DFT results

LAK on r²SCAN geometries run on InGaZnO4 in a low-density amorphous state at 5.24 g/cm³, O atom (bonded to 1 In and 2 Ga; 3.54 Å from the defect) at an O vacancy (charge +2; the missing O was bonded to 2 Ga and 1 Zn; nearest metals Ga at 1.8 Å, Ga at 2.0 Å, Zn at 2.3 Å, Zn at 3.0 Å and Zn at 3.7 Å) (remark: such values missed their lab check; a learned potential made the glass; includes a lasting rearrangement of the glass) finished: ¹⁷O quadrupole coupling C_Q (eQV_zz/h) = 5.08 MHz